{"formula": "α-aluminum fluoride", "case": "temperature: 300", "xc": "DFT-r2SCAN", "lattice thermal conductivity along c at 300 K by the Boltzmann equation in r2SCAN [W/(m K)]": 25.65, "observed": "AlF3 (phase not stated): thermal conductivity 0.31 W/(m K) (cross-plane, 0.194-0.544 um film on sapphire)"}
{"formula": "Cs5SnP3", "sg": "P21/c", "case": "temperature: 300", "xc": "r2SCAN+rVV10", "lattice thermal conductivity along c at 300 K by the Boltzmann equation in r2SCAN [W/(m K)]": 0.27}
{"formula": "BeBON", "sg": "R3m", "case": "temperature: 300", "xc": "DFT-r2SCAN", "lattice thermal conductivity along c at 300 K by the Boltzmann equation in r2SCAN [W/(m K)]": 257.77}
{"formula": "orthorhombic MgO2 (magnesium peroxide)", "sg": "Pbca, #61", "case": "temperature: 300", "xc": "DFT-r2SCAN", "lattice thermal conductivity along c at 300 K by the Boltzmann equation in r2SCAN [W/(m K)]": 31.81}
{"formula": "rhombohedral NaIO3 (sodium iodate)", "sg": "R3c, #161", "case": "temperature: 300", "xc": "DFT-r2SCAN", "lattice thermal conductivity along c at 300 K by the Boltzmann equation in r2SCAN [W/(m K)]": 1.21}
{"formula": "triclinic MgNb6O16", "sg": "P1, #1", "case": "temperature: 300", "xc": "DFT-r2SCAN", "lattice thermal conductivity along c at 300 K by the Boltzmann equation in r2SCAN [W/(m K)]": 5.27}
{"formula": "orthorhombic Cs3AuSi4", "sg": "Pmmn, #59", "case": "temperature: 300", "xc": "DFT-r2SCAN", "lattice thermal conductivity along c at 300 K by the Boltzmann equation in r2SCAN [W/(m K)]": 0.72}
{"formula": "hexagonal CaPo (calcium polonide)", "sg": "P6_3/mmc, #194", "case": "temperature: 300", "xc": "r2SCAN+rVV10", "lattice thermal conductivity along c at 300 K by the Boltzmann equation in r2SCAN [W/(m K)]": 4.19}
{"formula": "rhombohedral AuScO2", "sg": "R-3m, #166", "case": "temperature: 300", "xc": "DFT-r2SCAN", "lattice thermal conductivity along c at 300 K by the Boltzmann equation in r2SCAN [W/(m K)]": 22.25}
{"formula": "rhombohedral Cs4BaSr3Sb3AsO12", "sg": "R3, #146", "case": "temperature: 300", "xc": "DFT-r2SCAN", "lattice thermal conductivity along c at 300 K by the Boltzmann equation in r2SCAN [W/(m K)]": 0.36}
{"formula": "monoclinic Rb4Hg3Zn3Ge2Se12", "sg": "C2/c, #15", "case": "temperature: 300", "xc": "DFT-r2SCAN", "lattice thermal conductivity along c at 300 K by the Boltzmann equation in r2SCAN [W/(m K)]": 0.25}
{"formula": "orthorhombic CsAcSiO4", "sg": "P2_12_12_1, #19", "case": "temperature: 300", "xc": "DFT-r2SCAN", "lattice thermal conductivity along c at 300 K by the Boltzmann equation in r2SCAN [W/(m K)]": 1.15}